Formula & Symmetry & Case & Functional & Spread of the adsorption energy of Cl over BEEF-vdW's ensemble [eV] & Spread of the adsorption energy of OH over BEEF-vdW's ensemble [eV] & Spread of the adsorption energy of Cl less that of OH over BEEF-vdW's ensemble [eV] \\
\hline
Zn2Al & I4/mmm & (100) surface, slab: large & the study of adsorption in BEEF-vdW (on RPBE's structures) & 0.18 & 0.25 & 0.15 \\